r2SCAN+D3(BJ) run on triclinic ordered Al1.5Ga0.5Te5 (P1) finished: E_mix (ref. Al2Te5 and Ga2Te5, both C2/m) = 0.732 meV/atom
r2SCAN0 run on triclinic ordered Al0.5Ga1.5Te5 (P1) (remark: doubtful: it includes the strain energy of another functional's geometry) finished: E_mix (ref. Al2Te5 and Ga2Te5, both C2/m) = 0.495 meV/atom